Task: estimate the HISS result for a Nb substitutional in diamond cubic Si (total magnetic moment 1 μB for q = 0 and 2 μB for q = -1) (remark: such values missed their lab check).
Answer: vertical emission energy for radiative capture of an electron by the defect in charge state 0 0.53 eV, vertical defect-to-conduction-band transition energy, initial charge -1 0.60 eV, vertical optical emission energy, defect to valence band, charge -1 before capture 0.82 eV and vertical photoionisation energy for hole release from charge state 0 0.88 eV

Q: What does HSE06 give for a Nb-on-Si substitution in 3C-SiC [F-43m]?
A: The dNN(Nb–C) at q = +1 is 2.01 angstrom and the displacement of Nb from the lattice site in charge state +1 is 0.01 angstrom.

Task: estimate the HSE06 result for a defect pair of a N-on-O substitution and a B-on-Si substitution in alpha-quartz SiO2 (charge -1, spin 1/2, about C1 symmetry, nucleus: N with 1 B at 1.53 Å and 1 Si at 1.69 Å, part of the defect and with the most spin).
Answer: ¹⁴N HFC principal value Aii (lowest in magnitude) -13.9 MHz, ¹⁴N A-tensor eigenvalue of intermediate magnitude -14.7 MHz, principal ¹⁴N hyperfine coupling constant of largest magnitude 106 MHz and core-polarization contribution to the ¹⁴N isotropic hyperfine coupling constant -39.2 MHz

Q: What does r²SCAN+rVV10 give for hexafluoroacetylacetone (enol) adsorbed on amorphous HfO2 with 6.7 OH per 100 Å² of surface (surface cell area 1.19 nm²) (remark: one patch of a glass that a learned potential made)?
A: The change in surface dipole moment per simulation cell upon adsorption (positive when its positive end faces outward) is 0.11 e Å, the zero-point vibrational energy correction to E_ads is 0.03 eV and the ΔS_ads (harmonic, 250 °C, 1 bar) is -193 J/(mol K).